Computed values

According to r²SCAN+U+rVV10, Ti8O13 (No. 2) has a Debye mean of the sound speeds of 4.55 km/s, a highest sound speed in any direction of 8.75 km/s, a lowest sound speed in any direction of 3.47 km/s, an acoustic impedance of a polycrystal of 34.6 MRayl and a least lattice thermal conductivity at 300 K by Cahill's model of 1.38 W/(m K). At the r2SCAN meta-GGA level, K2CuP (No. 63) shows a lattice thermal conductivity along a at 300 K by the Boltzmann equation in r2SCAN of 1.73 W/(m K), a lattice thermal conductivity along b at 300 K by the Boltzmann equation in r2SCAN of 1.53 W/(m K), a lattice thermal conductivity along c at 300 K by the Boltzmann equation in r2SCAN of 2.01 W/(m K), a free path beyond which half of the heat is carried at 300 K by the Boltzmann equation in r2SCAN of 9.7 nm, a mean lattice thermal conductivity with one isotope of each element at 300 K by the Boltzmann equation in r2SCAN of 1.77 W/(m K) and a share of the heat-carrying phonons' scattering that is by four-phonon collisions at 300 K by the Boltzmann equation in r2SCAN of 15.7 %.